compound; symmetry; case; functional; remark; net magnetic moment of the simulation cell (spin only) [Bohr magnetons]; highest spin magnetic moment among all atomic sites [Bohr magnetons]
Ba5Nb4O15; P-3m1; P substituting for O (site 3 of 3), 1 in 15; DD-r2SCANH; doubtful; 0.500; 0.203
TlMo2O2Cl7; P-1, triclinic; Sc_Mo center (5-fold site), sublattice concentration 1/8; TASK; -; 5; 0.934
CaPdF5; C2/c; O substituting for F (site 1 of 3), 10% O; EV93; -; 1; 0.650
α-SrSiO3; C2/c; Na substituting for Sr (site 2 of 2), 1 in 6; optB88-vdW; -; 0.993; 0.093